r2SCAN predicts that the recoil ejection of MoF3S from the surface of fluorine-modified monolayer MoS₂ with 2.9 F per nm² (entire MoF₃S fragment knocked perpendicularly away from the surface, initially held by 1 Mo–S bond with its Mo atom 1.57 Å lower than the highest atom, lateral cell area 1.40 nm², 0 K) has a length of its Mo-S bond to the surface (before the kick) of 2.37 Å, a Mo-S bond length within the group (before the kick) of 2.09 Å, a mean Mo-F bond length within the group (before the kick) of 1.88 Å, a total Bader charge of the group (before the kick) of 0.17 e, a Bader charge of the kicked Mo (before the kick) of 2.05 e and a mean Bader charge of the S bonded to it (before the kick) of -0.61 e.